formula  symmetry  case  theory  cell volume per atom [A^3/atom]
CsAuCdSe2  #67  biaxial ε_∥ = -1.5%, (001) plane  PBEsol  29
SbSe5  #10  -  HSE06  25